Calculated properties

Task: estimate the r2SCAN result for SrTiPt₂Al (space group No. 119).
Answer: imaginary dielectric function ε_2 (interband only) at 0.5 eV 61, imaginary dielectric function ε_2 (interband only) at 0.75 eV 24, imaginary dielectric function ε_2 (interband only) at 1 eV 26, imaginary dielectric function ε_2 (interband only) at 1.25 eV 20, imaginary dielectric function ε_2 (interband only) at 1.5 eV 16 and imaginary dielectric function ε_2 (interband only) at 2 eV 17

Q: What does r2SCAN give for YSc2PdO (space group P4/mmm)?
A: The imaginary dielectric function ε_2 (interband only) at 0.5 eV is 45, the imaginary dielectric function ε_2 (interband only) at 0.75 eV is 29, the imaginary dielectric function ε_2 (interband only) at 1 eV is 21, the imaginary dielectric function ε_2 (interband only) at 1.25 eV is 17, the imaginary dielectric function ε_2 (interband only) at 1.5 eV is 15 and the imaginary dielectric function ε_2 (interband only) at 2 eV is 13.